{"compound": "monoclinic silver magnesium gallium selenide AgMgGaSe₃", "space_group": "P2₁", "method": "HSE06", "magnetic moment [μB per atom]": 0.0}